Computed values

compound & space group & case & method & remark & result \\
\hline
NNb & P-6m2 & Hf impurity, rich limits from the elemental reference phases or the onset of spontaneous vacancy formation, neglecting secondary compound phases & PBEsol on r2SCAN geometries & the same calculation in r2SCAN missed its lab check & activation energy for Nb-vacancy-mediated diffusion at equilibrium under Nb-rich conditions, referenced to the most stable site 6.52 eV; activation energy for Nb-vacancy-mediated diffusion at equilibrium under N-rich conditions, referenced to the most stable site 3.86 eV \\
HfO4Zr & Pc & (La(Hf)–Ta(Hf)) defect complex, polar orthorhombic phase, alternating Hf/Zr (001) layers, charge state 0 & r2SCAN & such values missed their lab check, which had only other elements & initial-state Zr 3d core-level shift ΔE_B with respect to the perfect crystal for the atom at 3.4 Å from the defect centre -0.21 eV \\
LiF & Fm-3m & (111) surface, 16.1 Å slab, with a stepped cut in a cell of 5.64 × 5.64 Å at 60°, on one of the slab's two faces, for the Li atom 1.60 Å below the outermost atom & r2SCAN & a lower structure may be missing; may depend on the slab's thickness & Bader effective charge Q 0.91 e; minimum Li-F distance 1.856 Å \\
pristine (111) facet of Ag & - & ordered monolayer of the thiol C11H22S (R-SH → RS* + ½ H2, R = undec-10-enyl), 2-molecule cell, 5.56 molecules/nm² & rev-vdW-DF2 & not checked against measurements; without the metal adatoms that real thiolates bind & grafting energy per molecule from the vapour onto the ungrafted surface (favourable when negative) -1.42 eV; reaction energy per unit area relative to the uncoated surface and gas-phase molecules (negative = favorable) -7.9 eV/nm² \\
the reaction Ni(CH2CHCH)* → Ni* + CH2CHCH* on Ni/Si-terminated NiSi(010) (axes b < a < c) & - & - & rev-vdW-DF2 & this method missed its lab check & E_TS − E_IS, with the adsorbed reactant as initial state 0.81 eV \\
gaseous GeBr3 & - & name: tribromogermyl radical & binary-encounter-Bethe (BEB) theory on G0W0 levels//ωB97X-D3(BJ) & not checked against measurements & position of the maximum in the electron ionisation cross-section 59 eV \\
hexagonal La2O3 & P-3m1 & Sr on La's site next to Y on La's site, charge 0, spin 1/2, about C1 symmetry, nucleus: La with 7 O at 2.32 to 2.85 Å, 2.85 Å from the atom with the most spin & DD-PBE0 on HSE06 geometries & a lower, rearranged state exists & net spin within the atom's Voronoi cell 0.005 electrons \\
acetic-acid cleavage of the Si–N bond in Si(OH)3–N(SiH3)2 (Si3N4 cluster model) in aqueous solution & - & extra explicit waters: 3, etchant: 1 M, mechanism: associative & LC-ωPBE-D3(BJ)/SMD//B3LYP-D4 & this method missed its lab check & G(reactant complex) − G(separated reactants) at 25 °C 14.0 kJ mol⁻¹; ΔG of TS1 for Si-O bond formation at 25 °C with respect to the separate reactants 79.7 kJ mol⁻¹; ΔG of the adduct intermediate with respect to the separate reactants at 25 °C 47.9 kJ mol⁻¹; relative free energy of TS2 at 25 °C (Si-N cleavage, separated reactants taken as zero) 55.0 kJ mol⁻¹; relative free energy of the product complex (PC) at 25 °C, with the sum of the isolated reactants set to zero 10.9 kJ mol⁻¹ \\
Si vacancy with added H near the interface of pseudomorphic Si0.75Ge0.25 on Si(001) & - & Si0.75Ge0.25 side of interface 1, d = 3.4 Å & HSE06 & one site in one model; this method missed its lab check & E_t − E_v (0/-1), Si0.75Ge0.25 0.39 eV \\
reaction MoCp(CO)2(NO)* → Mo(CO)2(NO)* + (Cp)* on Mo(321) precovered with 10.8 NH per nm² & - & 1.67 nm² surface supercell & optB88-vdW//rev-vdW-DF2 & the same calculation in rev-vdW-DF2 missed its lab check on clean surfaces' barriers; the surface itself rearranges; an adsorbed state may be short-lived; it may split as it lands; the barrier may be far too high, as the path may not begin at the reactant's lowest pose; only an estimate, as no saddle converged & E_TS − E_IS, with the adsorbed reactant as initial state 2.33 eV \\
cyclo[CCHCHCHCH] adsorbed on Mo/N-terminated β-Mo2N(001) & - & - & rev-vdW-DF2 & - & shortest C-Mo distance (adsorbate C, surface Mo) 2.12 Å; shortest H-Mo distance (adsorbate H, surface Mo) 2.06 Å; maximum C–C bond distance in the adsorbate 1.47 Å; longest C–H bond in the adsorbed species 1.14 Å \\
an extra F atom in amorphous Mo2C & - & mean over cells, no tunneling & PBEsol + harmonic transition-state theory on rescaled r2SCAN geometries and vibrations & not checked against measurements; a site's energy may be too low, if the glass itself settled; a most stable site has a host atom moved to another place, and a lower one may have been missed; an unconverged hop may be higher; for H in metallic glasses such barriers are mostly above the measured ones; a learned potential made the glass; may be off by several orders of magnitude & diffusion coefficient at 25 °C as log₁₀(D/(m²/s)) -43.9; diffusion coefficient at 100 °C as log₁₀(D/(m²/s)) -36.5; diffusion coefficient at 400 °C as log₁₀(D/(m²/s)) -23.3 \\
gas-phase dissociative ionization e⁻ + BCl2(OPh) → BCl2⁺ + OPh + 2 e⁻ & - & - & CCSD(T)//ωB97X-D3(BJ) & not checked against measurements & thermodynamic threshold (T = 0 K) 12.34 eV \\
OH-terminated amorphous SiO2 (4.1 OH nm⁻²) & - & etch step (*O)3SiF + Cl2(g) → (*O)2SiClF + *OCl (Cl2 breaking the Si-O back bond), fourfold-coordinated Si, initially 1.59 Å from F and 1.60/1.63/1.63 Å from its O neighbors, 1.63 Å bond dissociates, 1.45 nm² simulation cell & HSE06-D3(BJ)//r2SCAN+rVV10 & not checked against measurements; one patch of a glass that a learned potential made; one site of one small amorphous model; the reference surface relaxed to a lower form; the surface is metastable, as it has a lower form & adsorption energy of the pre-reaction complex (negative if exothermic) -0.44 eV; product energy minus the sum of the isolated reactant energies 0.43 eV; reaction energy from separated reactants to product at the most favorable site found 0.08 eV \\
AlN & - & (Hf(Al)–V(N)) defect complex, charge -1, spin 1/2, about C1 symmetry, nucleus: Al with 3 N at 1.92 to 1.95 Å, 2.76 Å from the atom with the most spin & HSE06 & - & ²⁷Al quadrupolar coupling constant -8.69 MHz; asymmetry parameter η 0.46; net spin within the atom's Voronoi cell 0.051 electrons; l = 0 projected spin population in the atom's PAW sphere -0.005 electrons; d-orbital spin population in the atom's PAW sphere 0.007 electrons \\
substitutional Mo on Co sites at the Σ11 (113)[1-10] STGB in fluorite CoSi2 & - & 1.07 solutes per nm² of boundary & PBEsol & not checked against measurements & segregation energy relative to the equivalent site in bulk CoSi2 (negative if bound), most stable site -1.57 eV \\
pristine tantalum (110) substrate & - & surface Ta atom (bonded to 10 Ta, and to 2 C and O of the adsorbate; level with the adsorbate-free surface's top heavy atom) beside the adsorbed product of the step Mo(CO)6 → Mo(CO)5* + CO*, adsorbed at an areal density of 0.81/nm² & r2SCAN ΔSCF on r2SCAN+rVV10 geometries & its lab check passed, but had no case like this; the product may have lower forms & E_B(Ta 4f7/2) (E_F = 0, calibrated to one experimental line) 22.15 eV; Ta 4f7/2 chemical shift referenced to the substrate's own Ta 4f7/2 line 0.58 eV; initial-state part of BE(Ta 4f7/2) − BE(substrate Ta 4f7/2) 0.46 eV; final-state (screening) contribution to the Ta 4f7/2 binding energy shift from the substrate line 0.12 eV \\
InP & - & Ru(In) center, lowest formation energy configuration for each q & DD-r2SCAN & - & diagonal component of the isotropic elastic dipole tensor, P_11 = P_22 = P_33 (charge state +1, E_F at VBM, positive for lattice expansion) -7.0 eV \\
P diffusion along the (21-31) twin boundary in hcp Ru & - & - & RPBE & the same calculation in r2SCAN missed its lab check & activation energy for diffusion along [-12-1-3] (including any defect formation energy) 1.38 eV; activation energy including any defect formation (in the plane, perpendicular to [-12-1-3]) 2.04 eV \\
α-Al2O3 & - & Au(i) center, defect charge 0, electron spin 1/2, point symmetry ~C1 & DD-PBE0 on HSE06 geometries & this charge is never the stable one & total spin population on the Al atoms 0.17 electrons; total spin population on the Au atoms 0.24 electrons; total spin population on the O atoms 0.59 electrons \\
SrZrO3 (perovskite, 8 f.u.) with 1 Y-for-Zr and 1 Ta-for-Zr substitutions & - & lowest-energy arrangement found, stress-free, space group P-1, pseudocubic axes with a ≤ b ≤ c, single domain at 0 K, clamped strain & r2SCAN+rVV10 with PBEsol's Born charges and ε∞ & this method missed its lab check & smallest eigenvalue of the static dielectric tensor 31.7; middle eigenvalue of ε_static 41.4; static relative permittivity ε_r (maximum principal value) 45.2 \\
amorphous Ga-Zn oxide (Ga:Zn = 2:1) & - & O atom (bonded to 2 Ga and 1 Zn at 1.85 to 1.98 Å) (the higher in coupling of 2 such), defect-free, quenched sample 3 & r2SCAN with semicore states & such values missed their lab check; a learned potential made the glass & ¹⁷O C_Q 5.69 MHz \\
bare GaAs(110) & - & etch step COF2(g) → COF (on 1 As) + F (on 1 Ga) (COF2 breaking its C-F bond), 1.35 nm² cell & r2SCAN+rVV10 & the saddle covers only a later part of the step; charges from the smooth valence density & total QTAIM charge of the gas-derived atoms at the transition state -0.93 e \\
clean, dimerized Si0.5Ge0.5(100) with p(2x2) dimer buckling & - & surface Si atom (bonded to Si and 2 Ge, and to I of the adsorbate; 0.7 Å below the adsorbate-free surface's top heavy atom) beside intact adsorbed SiH2I2, adsorbed at an areal density of 0.82/nm² & PBEsol ΔSCF on r2SCAN+rVV10 geometries & its lab check passed, but had no case like this; one random arrangement of the alloy; at best metastable, as a reacted form is lower & Si 2p3/2 BE (vs. E_vac of the adsorbate-free surface, one-point calibration to experiment) 104.72 eV; Si 2p3/2 chemical shift referenced to the substrate's own Si 2p3/2 line 0.42 eV \\